Calculated properties

| Compound | Space group | Method | Total-energy difference E − E_C2221 [meV/atom] |
|---|---|---|---|
| α-cristobalite SiO$_{2}$ | P4$_{1}$2$_{1}$2 | LDA | -8.27 |
| cristobalite-type GeO$_{2}$ | P4$_{1}$2$_{1}$2 | SevenNet-0+D3(BJ) (machine-learned potential) | -35.98 |
| anatase-type SnO$_{2}$ | I4$_{1}$/amd | PET-OMAD-S (machine-learned potential) | -375.3 |
| ice VIII (H$_{2}$O) | - | LDA | 24.15 |
| cubic BaTiO$_{3}$ | Pm$\bar{3}$m | PBE | 12.34 |